Computed values

formula, case, method, remark, result
In substituting for Cu in amorphous Cu50Zr50, averaged over sites, PBEsol on r2SCAN geometries, not checked against measurements; a learned potential made the glass; only 1 site gave a value; sites were chosen for an easy hop of the host's atom, binding energy to a neighboring Cu vacancy (positive = attractive) 0.53 eV
B substituting for Cu in amorphous Cu50Ta50, averaged over sites, RPBE on r2SCAN geometries, not checked against measurements; a learned potential made the glass; only 1 site gave a value; sites were chosen for an easy hop of the host's atom, binding energy to a neighboring Cu vacancy (positive = attractive) 0.15 eV; E_m (hop into adjacent Cu vacancy) 0.92 eV
Li substituting for Cu in amorphous Cu50Ta50, averaged over sites, RPBE on r2SCAN geometries, not checked against measurements; a learned potential made the glass; only 2 sites gave a value; sites were chosen for an easy hop of the host's atom, binding energy to a neighboring Cu vacancy (positive = attractive) 0.03 eV